DFT results

PET-MAD-S 1.6 (machine-learned potential) gives cubic Hf3N4 (space group I-43d) (-3% equibiaxial strain in (110)) an elastic strain energy of 21.18 meV atom⁻¹ and a mean in-plane stress (negative in compression) of -10.53 GPa. SevenNet-0 (machine-learned potential) predicts that rhombohedral LaNiO3 ([1-100] axis strained uniaxially by +2.4%) has an elastic strain energy of 2.198 meV atom⁻¹ and a uniaxial normal stress (compression negative) of 2.639 GPa. PET-OMat-S (machine-learned potential) predicts that Pd4AuCuSn2 (space group Pmmm) (-1.5% equibiaxial strain in (001)) has an elastic strain energy of 3.608 meV atom⁻¹ and a mean in-plane stress (negative in compression) of -2.401 GPa. PET-OMAD-S (machine-learned potential) predicts that Ba3Y4O9 (space group R3) (+2% equibiaxial strain in (10-10)) has an elastic strain energy of 7.656 meV atom⁻¹ and a mean in-plane stress (negative in compression) of 3.640 GPa. PET-OMAD-S (machine-learned potential) gives Hf3Ti3CoSeS (space group P-6) (-1.6% biaxial strain in the (0001) plane) an elastic strain energy of 4.061 meV atom⁻¹ and a mean in-plane stress (negative in compression) of -2.514 GPa. PET-MAD-S 1.6 (machine-learned potential) gives Ag4CuCl5 (space group R3m) (+1.6% biaxial strain in the (0001) plane) an elastic strain energy of 0.911 meV atom⁻¹ and a mean in-plane stress (negative in compression) of 0.375 GPa. AM05 predicts that In4P2BiSb (space group Pmm2) ([100] axis strained uniaxially by -1%) (remark: doubtful: the k-mesh, or the interpolation on it, may be too coarse) has an elastic strain energy of 0.648 meV atom⁻¹ and a uniaxial normal stress (compression negative) of -0.645 GPa. rigid-ion Morse (force field) predicts that LiNbO3-type ZnTiO3 (space group R3c) (+1.2% uniaxial strain along [0001]) has an elastic strain energy of 1.370 meV atom⁻¹ and a uniaxial normal stress (compression negative) of 3.606 GPa.